Simulation summary

## CuGePS [R3m]
r²SCAN results
relative change in cell parameter a (%) for a relative volume change of 1%: 0.36
percent change in lattice parameter c per 1% change in volume: 0.29